splitting of adsorbed Si₂Cl₆ into adsorbed SiCl₂SiCl₃ and one chlorine adatom on Si-terminated NbSi₂(101̄2) with silicon predeposited at an areal density of 13.7 atoms/nm², surface cell area 1.53 nm² / rev-vdW-DF2 (remark: the layer has a lower arrangement that the search missed) / Si-Cl distance in the transition state (breaking bond): 2.21 Å / magnitude of the transition state's imaginary frequency (rigid slab): 42 cm-1 / net Bader charge on the adsorbate in the transition state: -0.46 e / zero-point correction to the forward barrier: -0.03 eV